- V<sub>2</sub>CdCl<sub>6</sub> (C2/m, No. 12), ultrathin sheet, 1 monolayer: rVV10 (remark: not the ground state) largest local magnetic moment (spin contribution) 2.569 Bohr magnetons
- VP<sub>2</sub>O<sub>7</sub> (P1, No. 1): TASK largest local magnetic moment (spin contribution) 1.138 Bohr magnetons
- Ni<sub>2</sub>PtF<sub>8</sub> (C2/m, No. 12): HSE06 hybrid DFT (remark: not the ground state) largest local magnetic moment (spin contribution) 1.800 Bohr magnetons
- Mg4Zn2CoNiF16 (P-1): DFT (PBEsol) largest local magnetic moment (spin contribution) 2.623 Bohr magnetons, enthalpy of mixing ΔH<sub>mix</sub> from the P-1 end members Mg<sub>2</sub>ZnCoF<sub>8</sub> and Mg<sub>2</sub>ZnNiF<sub>8</sub> 0.246 meV/atom